CoPd9Pt2 in P4/mmm was studied in r²SCAN, where its cobalt 3d density of states at the Fermi energy per eV per cobalt atom equals 0.62, its palladium 4d density of states at the Fermi energy per eV per palladium atom equals 0.99 and its platinum 5d density of states at the Fermi energy per eV per platinum atom equals 1.16.
Nb2Mn3Ir in C2 was studied in r²SCAN, where its niobium 4d density of states at the Fermi energy per eV per niobium atom equals 1.23, its manganese 3d density of states at the Fermi energy per eV per manganese atom equals 0.63 and its iridium 5d density of states at the Fermi energy per eV per iridium atom equals 0.38.
Within r²SCAN, YFeCoGe2 in I-4m2 is found to have an yttrium 4d density of states at the Fermi energy per eV per yttrium atom of 0.24, an iron 3d density of states at the Fermi energy per eV per iron atom of 0.59, a cobalt 3d density of states at the Fermi energy per eV per cobalt atom of 0.46, a germanium 4s density of states at the Fermi energy per eV per germanium atom of 0.013 and a germanium 4p density of states at the Fermi energy per eV per germanium atom of 0.069.
BaCaGa in C2/m, monoclinic was studied in r²SCAN, where its barium 5d density of states at the Fermi energy per eV per barium atom equals 0.54, its calcium 3d density of states at the Fermi energy per eV per calcium atom equals 0.32, its gallium 4s density of states at the Fermi energy per eV per gallium atom equals 0.034 and its gallium 4p density of states at the Fermi energy per eV per gallium atom equals 0.50.
Within r²SCAN, RaFeAsO in P4/nmm, tetragonal is found to have a radium 6d density of states at the Fermi energy per eV per radium atom of 0.10, an iron 3d density of states at the Fermi energy per eV per iron atom of 0.69, an arsenic 4s density of states at the Fermi energy per eV per arsenic atom of 0.014, an arsenic 4p density of states at the Fermi energy per eV per arsenic atom of 0.084 and an oxygen 2p density of states at the Fermi energy per eV per oxygen atom of 1.67.